We ran rev-vdW-DF2 on the dissociation of SiHOC(CF3)(CHC(CF3)(O))* into hfac* and SiH* on the Ru(0001) surface (hfac: hexafluoroacetylacetonate) and found that its O–Si distance in the transition state, breaking bond is 2.67 Å, its imaginary frequency of the transition state (magnitude, rigid slab) is 23 cm^-1, its Q_ads^TS (Bader, net) is -0.82 e and its ΔE_ZPE‡ for the forward reaction is -0.03 eV. We ran B2GP-PLYP-D3(BJ)//ωB97X-D3(BJ) on the gas-phase dissociative ionization e⁻ + CoCp(PH3) → Co(PH3) + Cp⁺ + 2 e⁻ (remark: not checked against measurements; a ground state's spin is unsure) and found that its E_th (thermochemical, 0 K) is 12.26 eV. When the second intermediate in the aqueous cleavage of the Hf-O bond of Hf(OH)3-OZr(OH)3 (a cluster model of doped or mixed HfO2) by H3PO4 (3 further explicit waters, etchant at 1 mol/L, a path on which the metal first binds the new group; at this point: with the bond whole and a new group other than water on the metal) is calculated with ωB97M-V/SMD//B3LYP-D4, the Wiberg bond index of the Hf–O bond to the leaving group is 0.43, the intrinsic atomic orbital (IAO) charge on the Hf center is 1.73 e and the IAO charge on the leaving O is -0.80 e. We ran PBEsol on wurtzite GaN co-doped with Sr (4.17% of cation sites) and Zr (4.17% of cation sites) (stress-free, one quasi-random Ga44Sr2Zr2N48 cell) (remark: not checked against measurements) and found that its electromechanical coupling coefficient k_t² is 2.5 %. When the asymmetric (1 -2 11)/(6 1 -11) interface between Os2Al3-type Ru2Al3 grains misoriented by 78° is calculated with PBEsol (remark: not checked against measurements), the γ_GB is 1.5 J m⁻². When a Ga atom (bonded to 5 O; 2.88 Å from the defect) at an O vacancy holding one H (charge +1; as H on metal; the missing O was bonded to 3 Ga; nearest metals Ga at 1.8 Å, Ga at 2.0 Å, Ga at 2.9 Å, Ga at 3.0 Å and Ga at 3.4 Å) in a-Ga2O3 is calculated with r²SCAN (remark: such values missed their lab check; a learned potential made the glass), the gallium-71 quadrupolar coupling C_Q is 13.8 MHz and the quadrupolar asymmetry parameter η_Q is 0.78. We ran HSE06 on O on P's site in zinc-blende GaP [F-43m] (charge 0, spin 1/2, about C3v symmetry, nucleus: Ga with 4 P at 2.36 Å, 3.87 Å from the atom with the most spin, mean of 3 alike) (remark: the isotropic part lacks core polarization) and found that its gallium-69 hyperfine parameter along the principal axis of weakest coupling is 107 MHz, its gallium-69 hyperfine parameter along the principal axis of second-strongest coupling is 109 MHz and its largest-magnitude principal value of the ⁶⁹Ga hyperfine tensor is 124 MHz. We ran r²SCAN on an O atom (bonded to 3 In and 1 Ga; 2.97 Å from the defect) at an O vacancy (charge 0; the missing O was bonded to 2 In, 1 Ga and 1 Zn; nearest metals Ga at 1.6 Å, In at 1.9 Å, Zn at 2.0 Å, In at 2.3 Å and In at 3.6 Å) in amorphous InGaZnO4 generated with a cooling rate of 270 K/ps (remark: not checked against measurements; a learned potential made the glass; with the core hole its sign may differ) and found that its initial-state O 1s core-level binding energy shift relative to the O average in the defect-free film is -0.06 eV and its O 1s binding energy shift without final-state effects, relative to the same atom in the absence of the defect is -0.02 eV. We ran LDA on polar orthorhombic (Pca21) HfO2 with La on 6.25% of the cation sites and Ta on 6.25% of the cation sites ((001) film at 0% biaxial strain, one quasi-random Hf28La2Ta2O64 cell, single domain, axis 1 the long one and 3 along the polarization as counted from fluorite) (remark: not checked against measurements) and found that its effective thin-film piezoelectric coefficient d33,f (substrate-clamped, along the surface normal) is -4.36 pm/V. When MoCl5 adsorbed on a full inhibitor layer of N,N-dimethylaniline (bound by PhNMe2 → C8H10N* + ½ H2; 2.0 per nm²), less one molecule per cell, on bare W(110) (1.48 nm² cell) is calculated with transition-state theory on rev-vdW-DF2//r2SCAN+rVV10 (remark: not checked against measurements; with estimated vibrations), the Arrhenius activation energy of molecular desorption at 400 °C is 6.18 eV, the common logarithm of k_des in s⁻¹ for the molecularly adsorbed species leaving intact at 250 °C is -40.9, the common logarithm of k_des in s⁻¹ for the molecularly adsorbed species leaving intact at 400 °C is -27.6 and the common logarithm of k_des in s⁻¹ for the molecularly adsorbed species leaving intact at 550 °C is -19.2. When the gas-phase reaction WO2H2 → WO2H + H is calculated with a collision-limit estimate on ωB97M(2)//PBE0-D3(BJ) (remark: not checked against measurements), the maximum possible log10 k∞ at 200 °C, k∞ in s⁻¹ is -20.4, the maximum possible log10 k∞ at 300 °C, k∞ in s⁻¹ is -13.8 and the maximum possible log10 k∞ at 400 °C, k∞ in s⁻¹ is -9.2. We ran RPBE on the Σ85 (920)[001] symmetric tilt grain boundary in fcc Cu (remark: the same calculation in r2SCAN missed its lab check) and found that its γ_GB is 0.801 J m⁻². We ran r2SCAN-D4/SMD//B3LYP-D4 on water attack facilitated by H3PO4(aq) on the SiN_x model cluster Si(NH2)F2-NHSiH3 with rupture of the Si–N bond (3 further explicit waters, etchant at 1 mol/L, an alternative to the lowest path found, associative path) (remark: this method missed its lab check; ωB97M-V's Si-N barriers are far below those from measured etch rates) and found that its ΔG‡ at 25 °C (maximum rise in G from the reactants or any prior minimum) is 46.9 kJ/mol. When the gas-phase DI channel e⁻ + COBr2 → 2e⁻ + CBr2⁺ + O is calculated with PBE0-D3(BJ)//ωB97X-D3(BJ) (remark: not checked against measurements), the E_th (thermochemical, 0 K) is 15.95 eV. We ran scalar-relativistic r2SCAN on an isolated pair of neutral V and Sr atoms (lowest electronic state found, spin-unrestricted) and found that its number of spin-up minus spin-down electrons with the atoms 0.6 Å apart is 1, its number of spin-up minus spin-down electrons with the atoms 0.7 Å apart is 1, its number of spin-up minus spin-down electrons with the atoms 0.8 Å apart is 1, its number of spin-up minus spin-down electrons with the atoms 0.9 Å apart is 1, its number of spin-up minus spin-down electrons with the atoms 1 Å apart is 3 and its number of spin-up minus spin-down electrons with the atoms 1.1 Å apart is 3. When the gas-phase ion-pair formation e⁻ + CuCl(PMe3) → CuCl⁻ + PMe3⁺ + e⁻ is calculated with PBE0-D3(BJ)//ωB97X-D3(BJ) (remark: not checked against measurements), the E_th (thermochemical, 0 K) is 8.53 eV.